With r2SCAN, we obtain for interstitial hydrogen in amorphous indium tungsten zinc oxide (In:W:Zn = 3:1:2) (mean over samples, Fermi level at the conduction band minimum, against ½H2) (remark: a learned potential made the glass; the activation energy is too high, to judge by measurements on In-Ga-Zn oxides) a formation plus migration energy for long-range diffusion, from the lowest-energy site, charge state +1 of 0.41 eV. With DD-PBE0, we obtain for interstitial H in amorphous In-Si oxide (In:Si = 5:1) (155-atom sample no. 2, Fermi level at the conduction band minimum, against ½H2) (remark: a learned potential made the glass; the activation energy is too high, to judge by measurements on In-Ga-Zn oxides) a formation plus migration energy for long-range diffusion, from the lowest-energy site, charge state +1 of 0.21 eV.